Computed values

1. Cd3SnSe5 (cadmium tin selenide) (C222, orthorhombic): r2SCAN+rVV10 ρ_calc 5.51 g/cm3, decomposition energy (negative if stable) 16 meV per atom, energy of cohesion 2.95 eV per atom
2. cadmium metagermanate ilmenite (R-3, rhombohedral): rev-vdW-DF2 ρ_calc 6.70 g/cm3, decomposition energy (negative if stable) 6 meV per atom [experiment: CdGeO3 (diopside type, C2/c): density = 5.7 g/cm³ (direct density measurement)]
3. B2O3 (Fdd2): DFT-r2SCAN ρ_calc 2.15 g/cm3, decomposition energy (negative if stable) 36 meV per atom, energy of cohesion 6.69 eV per atom [experiment: B2O3 (amorphous): density = 1.8 g/cm³; B2O3 (phase not stated): cohesive energy = 3145.7 kJ/mol, or 6.5206 eV per atom (298 K, enthalpy of atomisation at 298.15 K)]
4. CaRh2P2 (calcium rhodium phosphide) (I4/mmm, tetragonal): DFT-PBEsol ρ_calc 6.69 g/cm3, electronic DOS g(E_F) 0.65 per eV per atom
5. LaNiAs (lanthanum nickel arsenide) (P63/mmc, hexagonal): DFT-r2SCAN ρ_calc 7.33 g/cm3, decomposition energy (negative if stable) 55 meV per atom, energy of cohesion 4.99 eV per atom, electronic DOS g(E_F) 0.37 per eV per atom
6. CsSb2 (C2/m): r2SCAN+rVV10 ρ_calc 5.24 g/cm3, decomposition energy (negative if stable) 20 meV per atom, energy of cohesion 2.55 eV per atom
7. Mg2Zn3Si4As9 (P1, triclinic), spin-unpolarized: DFT-r2SCAN ρ_calc 4.24 g/cm3, energy of cohesion 3.21 eV per atom, electronic DOS g(E_F) 0.311 per eV per atom
8. MoO3·H2O (Cmc21, orthorhombic): r2SCAN+D4 ρ_calc 3.72 g/cm3, decomposition energy (negative if stable) 1 meV per atom [experiment: H2MoO4 (phase not stated): density = 3.112 g/cm³]
9. La2Cu (I4/mcm): DFT-r2SCAN ρ_calc 6.53 g/cm3, energy of cohesion 3.97 eV per atom, electronic DOS g(E_F) 0.93 per eV per atom
10. RbPS2F2 (C2/c, monoclinic): r2SCAN+rVV10 ρ_calc 2.61 g/cm3, energy of cohesion 3.81 eV per atom
11. BaAg2As2 (I4/mmm): DFT-r2SCAN ρ_calc 7.09 g/cm3, decomposition energy (negative if stable) 17 meV per atom, energy of cohesion 3.28 eV per atom, electronic DOS g(E_F) 0.31 per eV per atom
12. MgSc2Te4 (Fd-3m): r2SCAN+rVV10 ρ_calc 4.74 g/cm3, decomposition energy (negative if stable) 8 meV per atom, energy of cohesion 4.21 eV per atom